Simulation summary

r2SCAN meta-GGA gives Hf2CSn MAX phase in P6_3/mmc (remark: without LO-TO splitting) a highest Γ-point phonon frequency of 582 cm^-1.
Stillinger-Weber (force field) gives Cd4HgSeTe4 in I-4m2 (remark: without LO-TO splitting) a highest Γ-point phonon frequency of 237 cm^-1.
MACE-MPA-0 (machine-learned potential) predicts that tetragonal NbZrGe2As2 in P4mm (remark: without LO-TO splitting) has a highest Γ-point phonon frequency of 250 cm^-1.
PET-OMat-S (machine-learned potential) gives cubic Cs2CdSnI6 in Fm-3m (remark: without LO-TO splitting) a highest Γ-point phonon frequency of 115 cm^-1.
rVV10 predicts that monoclinic ordered Sr0.5Ca0.5I2 in P2/m (remark: without LO-TO splitting) has a highest Γ-point phonon frequency of 187 cm^-1.
r2SCAN meta-GGA gives trigonal Na3In3SeS5 in P31m (at 0.5 GPa) (remark: without LO-TO splitting) a highest Γ-point phonon frequency of 285 cm^-1.
r2SCAN meta-GGA predicts that orthorhombic Ru2CuAl3 in Cmmm (at 5 GPa) (remark: without LO-TO splitting) has a highest Γ-point phonon frequency of 409 cm^-1.
EAM (force field) predicts that AuAl in P6/mmm (remark: without LO-TO splitting) has a highest Γ-point phonon frequency of 263 cm^-1.
PET-OMat-S (machine-learned potential) predicts that tetragonal AuCuIn2Te4 in I-42m (with the lattice vectors of AgCuIn2Te4) (remark: without LO-TO splitting) has a highest Γ-point phonon frequency of 160 cm^-1.
PET-OMat-S (machine-learned potential) predicts that Ta3NbW2Cu2 in Pmm2 (remark: without LO-TO splitting) has a highest Γ-point phonon frequency of 223 cm^-1.
HSE06+D3 gives rhombohedral H6O2ICl in R3m (remark: without LO-TO splitting) a highest Γ-point phonon frequency of 3097 cm^-1.
GGA-PBEsol predicts that cubic ordered Sc0.75Al0.25N in Pm-3m (-2.25% uniaxial deformation along [001]) (remark: without LO-TO splitting) has a highest Γ-point phonon frequency of 599 cm^-1.
PET-OMat-S (machine-learned potential) gives tetragonal Na2LiGaI4 in I4/mmm (remark: without LO-TO splitting) a highest Γ-point phonon frequency of 192 cm^-1.
GGA-PBEsol gives orthorhombic SnHg3Se2Te2 in Fmm2 (remark: without LO-TO splitting) a highest Γ-point phonon frequency of 137 cm^-1.
MACE-MPA-0 (machine-learned potential) predicts that monoclinic Cu2Sc2STe3 in C2 (remark: without LO-TO splitting) has a highest Γ-point phonon frequency of 322 cm^-1.
r2SCAN meta-GGA predicts that InAl3P2Sb2 in Cm (-2% biaxial strain in the (001) plane) (remark: without LO-TO splitting) has a highest Γ-point phonon frequency of 443 cm^-1.
r2SCAN meta-GGA predicts that orthorhombic ZrSi2C3 in Imm2 (remark: without LO-TO splitting) has a highest Γ-point phonon frequency of 798 cm^-1.
GGA-PBEsol predicts that cubic MnPd2Pb in Fm-3m (with the lattice vectors of MnPd2Sn) (remark: without LO-TO splitting) has a highest Γ-point phonon frequency of 185 cm^-1.
GGA-PBEsol gives tetragonal Ba2ZrHfO6 in P4/mmm (remark: without LO-TO splitting) a highest Γ-point phonon frequency of 734 cm^-1.
MACE-MPA-0 (machine-learned potential) predicts that orthorhombic TaZr2TiN4 in Cmmm (remark: without LO-TO splitting) has a highest Γ-point phonon frequency of 539 cm^-1.
GGA-PBEsol predicts that trigonal In3Al3Sb2As4 in P3m1 (at 2 GPa) (remark: without LO-TO splitting) has a highest Γ-point phonon frequency of 374 cm^-1.
HSE06 hybrid DFT predicts that rhombohedral ordered Cd0.6Zn0.4Te in R3m (remark: without LO-TO splitting) has a highest Γ-point phonon frequency of 185 cm^-1.
MACE-MPA-0 (machine-learned potential) gives cubic TiMn2Ga in Fm-3m (-1.2% equibiaxial strain in (001)) (remark: without LO-TO splitting) a highest Γ-point phonon frequency of 251 cm^-1.
PET-OMat-S (machine-learned potential) gives cubic Mg3ZrCu4 in Im-3m (remark: without LO-TO splitting) a highest Γ-point phonon frequency of 262 cm^-1.